Calculated properties

* hexagonal VFeSb in P6₃/mmc, ε_[11̄00] = +3%, uniaxial: MS-PBEl (remark: doubtful) spin polarization ratio near the Fermi energy 16.85 %, largest atomic spin magnetic moment 1.140 μ_B